[r²SCAN + SOC] Rb2Cd2Be3F12 (P213): r2SCAN-calculated gap including spin-orbit effects = 6.12 eV
[r²SCAN+U+rVV10] Rb2SrMnI6 (R-3): E_f = -1.49 eV atom⁻¹
[r2SCAN meta-GGA] V3P (I-4): unscreened plasma frequency = 1.68 eV, r.m.s. Fermi speed = 1.36 ×10⁵ m/s, ρ_0 × λ = 25.7 ×10⁻¹⁶ Ω m², smallest principal plasma frequency = 1.59 eV, highest plasma frequency ω_p in any direction = 1.83 eV, product of bulk resistivity and mean free path (ρ_0λ) along the optimal axis = 23.4 ×10⁻¹⁶ Ω m²
[r2SCAN meta-GGA] EuCrO₄ (I4₁/amd): magnitude of the O quadrupole coupling constant = 2.21 MHz, highest nuclear quadrupole resonance frequency of oxygen = 0.662 MHz
[r2SCAN meta-GGA] ScCoGa3 (Pm-3m): volume = 15.0 Å^3/atom
[r2SCAN meta-GGA] SrBiO₂I (Cmcm): hole mass along the a-axis = 1.2 m_e, m_h* along c = 2.9 m_e, effective hole mass parallel to b = 6.2 m_e
[r2SCAN meta-GGA] Y₄Mg₃Ir (P4/mmm): E_f = -0.31 eV atom⁻¹
[r²SCAN+rVV10] AgBiSe₂ (I4₁/amd): E_f = -0.28 eV atom⁻¹; vs experiment: AgBiSe2 (P-3m1): formation enthalpy = -94.1 kJ/mol (298 K, EMF)
[r2SCAN meta-GGA] Am₃SbO₃ (C2/m): minimum Am–O interatomic distance = 2.24 Å, minimum Am–Sb interatomic distance = 3.29 Å
[r²SCAN shifted to the HSE06 gap] KThO(AsO₄) (C2/c): refractive index at 589 nm nearly normal to the bc plane = 1.70, RI at 589 nm (along b) = 1.72, index of refraction at 589 nm for light polarized 5° from the c-axis = 1.77
[r2SCAN meta-GGA] T2-phase Ta₅GeB₂: bulk resistivity times mean free path along the axis where the product is largest = 21.8 ×10⁻¹⁶ Ω m²
[r²SCAN+rVV10] Ca₂Au₂Bi (Cmmm): V_zz(Ca) = 0.40 ×10²¹ V/m², EFG asymmetry (Ca) = 0.16, magnitude of the Ca quadrupole coupling constant = 0.397 MHz, highest nuclear quadrupole resonance frequency of calcium = 0.085 MHz, V_zz(Bi) = -59.3 ×10²¹ V/m², EFG asymmetry (Bi) = 0.37